crystal  symmetry  functional  net magnetic moment μ [Bohr magnetons per atom]
Ti4Mo2ZnGe  R3m  DFT (r2SCAN)  0.14
Li2MgSiO4  P21/c  DFT (r2SCAN)  0.00
Ac3Po4  I-43d  DFT (r2SCAN)  0.00
CsRbI3  Cm  r2SCAN+rVV10  0.00
HgBr  I4/mmm  HSE06+D3  0.00
Rb2I6BrCl  P-1  r2SCAN+rVV10  0.00
Au2(SO4)3  Cc  r2SCAN+rVV10  0.00
BaO  F-43m  DFT (r2SCAN)  0.00
Na5InO4  Pmmn  DFT (r2SCAN)  0.00
Zr2TiSnO8  P2  hybrid DFT (HSE06)  0.00
MgPt  P4/mmm  DFT (r2SCAN)  0.00
CsNa2HSe2  I4mm  DFT-PBE  0.00
Cs2SeCl6  Fm-3m  r2SCAN+rVV10  0.00
BaI4  Cmcm  r2SCAN+rVV10  0.00
CoNiSi4  R-3m  DFT (r2SCAN)  0.00
ordered Ba0.25Sr0.5Ca0.25  Fm-3m  DFT (r2SCAN)  0.00
Pt3Al  I4/mcm  DFT (r2SCAN)  0.00
AsPO4  Cc  DFT (r2SCAN)  0.00
KAuS  Cmcm  DFT (r2SCAN)  0.00
NaZrNSe  Pmmn  r2SCAN+rVV10  0.00
PaWB2  Pnma  DFT (r2SCAN)  0.00
CdNbO3  I4122  DFT (r2SCAN)  0.00
Na3TlF6  R3  r2SCAN+rVV10  0.00
ScPtGa  Pnma  DFT (r2SCAN)  0.00